Calculated properties

ScMoO3 (R-3) by r2SCAN+U => modulus of rigidity (G) 72 GPa, E 193 GPa